According to GGA-PBEsol, a (11-20) slab of PbCdSnTe3 [P3m1] (6.6 Å film) (remark: doubtful: the cell's symmetry or starting geometry may have kept it from a lower structure) has an E_vac − E_VBM of 4.63 eV. At the GGA-PBE level, a (111) slab of antifluorite magnesium germanide (11.1 Å film) shows an E_vac − E_VBM of 3.30 eV. At the GGA-PBEsol level, a (100) slab of ordered In0.4Ga0.6As [C2] (9.2 Å film) shows an E_vac − E_VBM of 4.68 eV. According to r²SCAN+D3(BJ), a two-dimensional crystal of BiSbSe3 [R3m] (2 layers) (remark: doubtful) has an E_vac − E_VBM of 5.53 eV. At the r²SCAN level, a (110) slab of HfTiNi2Sn2 [Pmn2_1] (3.8 Å film) shows an E_vac − E_VBM of 4.33 eV. In the lab, GaP (F-43m) shows an ionisation energy of 6.05 eV. According to PBE+D3(BJ)+SOC, the (10-10) surface of wurtzite GaP [P63mc] (6.7 Å film) has an E_vac − E_VBM of 5.36 eV. According to r²SCAN+D3(BJ), a two-dimensional crystal of ZrSn2S6 [C2/m] (1 layer) has an E_vac − E_VBM of 6.96 eV. At the r²SCAN level, a (010) slab of monoclinic zirconia (5.2 Å film) shows an E_vac − E_VBM of 3.97 eV. According to PBE0@PBE, a (11-20) slab of AlBAs2 [R3m] (7.4 Å film) has an E_vac − E_VBM of 5.81 eV. According to r²SCAN, the (010) surface of Ta2O5 [Cmmm] (19.5 Å film) has an E_vac − E_VBM of 5.87 eV. According to r²SCAN, a (11-20) slab of ordered In0.5Al0.5N [R3m] (5.0 Å film) has an E_vac − E_VBM of 5.01 eV. At the GGA-PBE level, a (010) slab of baddeleyite-type hafnium oxide (7.7 Å film) shows an E_vac − E_VBM of 3.73 eV. According to LAK, a sheet of Bi2S3 has an E_vac − E_VBM of 6.83 eV. According to rev-vdW-DF2, a two-dimensional crystal of WSeTe [P6_3mc] (1 layer) (remark: doubtful) has an E_vac − E_VBM of 5.51 eV. According to HSE, the (100) surface of KLaTiO4 [P4/nmm] (7.6 Å film) has an E_vac − E_VBM of 5.43 eV. According to GGA-PBE, a (010) slab of ordered Sn0.5Ge0.5N [Ima2] (7.8 Å film) has an E_vac − E_VBM of 4.66 eV. At the PBE0@PBE level, a (001) slab of ordered Ge0.5Si0.5O2 [P2_1] (14.3 Å film) shows an E_vac − E_VBM of 9.91 eV. According to GGA-PBE, a (0001) slab of α-quartz germanium dioxide [P3_121] (5.8 Å film) has an E_vac − E_VBM of 8.16 eV. At the vdW-DF-cx level, a two-dimensional crystal of ordered InSe0.5S0.5 [Cm] (2 layers) shows an E_vac − E_VBM of 5.78 eV. At the PBEsol+D3(BJ) level, a sheet of H5As3O10 [P-1] (1 layer) shows an E_vac − E_VBM of 7.37 eV. Experimentally, LiI (Fm-3m) has an ionisation energy of 7.3 eV (photoemission threshold). According to HSE06@PBE, a (110) slab of NaCl-type lithium iodide (6.4 Å film) has an E_vac − E_VBM of 6.17 eV. According to GGA-PBE, a (110) slab of ordered Sc0.6Al0.4N [I4/mmm] (6.5 Å film) has an E_vac − E_VBM of 3.66 eV. At the BLYP level, the (010) surface of SiSn [Imm2] (8.4 Å film, hydrogen-capped) shows an E_vac − E_VBM of 3.95 eV. According to GGA-PBEsol, a two-dimensional crystal of BiSbTe3 [P2_1/m] (1 layer) has an E_vac − E_VBM of 5.14 eV. At the GGA-PBEsol level, the (11-20) surface of GaInO3 [R3c] (10.5 Å film) shows an E_vac − E_VBM of 7.05 eV. At the GGA-PBEsol level, a (010) slab of HfSnS4 [Pc] (12.6 Å film) shows an E_vac − E_VBM of 6.14 eV. According to GGA-PBEsol, a (11-20) slab of ordered Cd0.2Zn0.8S [R3m] (3.8 Å film) has an E_vac − E_VBM of 6.14 eV. At the GGA-PBE level, a two-dimensional crystal of W2Mo2Te5Se3 (remark: doubtful) shows an E_vac − E_VBM of 4.89 eV. According to DFT-LDA, a (001) slab of TiGe2O6 [C2] (17.3 Å film) has an E_vac − E_VBM of 8.64 eV. At the GGA-PBEsol level, a (010) slab of ordered Sn0.5Si0.5O2 [Cmmm] (6.4 Å film) shows an E_vac − E_VBM of 7.57 eV. According to GGA-PBE, a (11-20) slab of ordered Hg0.8Zn0.2S [R3m] (8.3 Å film) has an E_vac − E_VBM of 5.73 eV. According to BLYP, a (110) slab of K2HgO2 [I4/mmm] (8.3 Å film) has an E_vac − E_VBM of 3.36 eV.